First-principles data

r2SCAN and HSE06 predicts that RbO3 [P2_1/c, no. 14] has a frequency of the most intense IR-active phonon of 874 cm⁻¹, an integrated molar absorption coefficient of the strongest IR band of 437 km/mol, a ΣI_IR of 722 km/mol and a highest polar LO phonon frequency of 1085 cm⁻¹.